[DFT-PBEsol] chromium gallium carbide(112̄0) (space group R3̄m), 8.5 Å thick film: E_vac − EF = 4.10 eV
[r²SCAN+D3(BJ)-ATM+SOC] IrMg₃Ca₂ (space group P6₃/mmc), substitutional Zr on the Ca site (Zr_{Ca}), 1 out of 12: DOS near EF (about ±0.4 eV) = 0.583 states/eV per atom
[DFT-HSE06] NiLaGe₂ (space group Cmcm) (remark: doubtful: it includes the strain energy of another functional's geometry): E_f = -0.85 eV per atom
[HISS+SOC] Zn₄LaMg₂(100) (space group I4/mmm), 10.4 Å thick film (remark: doubtful): DOS near EF (about ±0.2 eV) = 0.364 states/eV per atom
[PET-OMat-S (machine-learned potential)] EuGa (space group C2/m), (001) surface, 5.2 Å film: surface energy per unit area = 0.48 J/m^2
[BEEF-vdW] Sc₄La₂Ge₃O₂ (space group I4/mmm), substitutional C on the O site (C_{O}), 1 out of 6: DOS near EF (about ±0.4 eV) = 0.549 states/eV per atom
[rVV10] O₂I (space group P2₁/c), neutral O monovacancy (V_{O}) (site 4 of 4), 24-atom supercell, O-rich conditions: ΔEf = 1.20 eV
[PET-OMAD-S (machine-learned potential)] Rh₃W (space group Pm3̄m): lowest zone-centre optic mode frequency (negative when imaginary) = 109.7 cm^-1
[DFT-PBEsol] Co₄Fe(110) (space group I4/m), 4.4 Å thick film: DOS near EF (about ±0.2 eV) = 1.192 states/eV per atom, spin polarization near the Fermi level = -68.92 %, highest spin magnetic moment among all atomic sites = 2.513 μB
[DFT-r2SCAN] Mn6FeGaN2 (space group Fm-3m), P substituting for N, 1 in 8: lattice parameter a = 7.915 angstrom, mean dopant-site bond length (CN = 6) = 2.242 angstrom, ΔV_atom/V_atom = 1.810 %
[DFT-r2SCAN] InCaB₂O₆ (space group R3̄), substitutional C on the B site (C_{B}), 1 out of 8: lattice parameter a = 4.914 angstrom, c-axis length = 16.51 angstrom, mean dopant-site bond length (CN = 3) = 1.284 angstrom, ΔV_atom/V_atom = -0.266 %
[DFT-r2SCAN] Ga₃PAsSb (space group P3m1), neutral As monovacancy (V_{As}) (site 1 of 2), relative to the pure elements, supercell of 36 atoms: ΔEf = 3.66 eV
[DFT-r2SCAN] Pd₃Fe (space group C2/m), substitutional Ag on the Pd site (Ag_{Pd}) (site 3 of 3), 1 out of 24: lattice parameter a = 5.501 angstrom, b-axis lattice constant = 5.501 angstrom, c-axis length = 8.124 angstrom, mean dopant-site bond length (CN = 12) = 2.757 angstrom, ΔV_atom/V_atom = 0.483 %
[DFT-r2SCAN] SnFeOsZr (space group P4̄3m): calculated Eg = 0.15 eV
[MS-B86bl] calcium orthostannate (space group Pbam): calculated largest Eg near the Fermi energy = 3.370 eV, calculated occupied-unoccupied gap = 3.370 eV [experiment: band gap 5.05 eV]
[DFT-PBEsol] Sn₃Au₄Ba₂Sb (space group C222), substitutional Li on the Au site (Li_{Au}) (site 1 of 3), 1 out of 12: lattice parameter a = 6.754 angstrom, b-axis lattice constant = 6.794 angstrom, c-axis length = 11.21 angstrom, mean dopant-site bond length (CN = 4) = 2.832 angstrom, ΔV_atom/V_atom = 0.044 %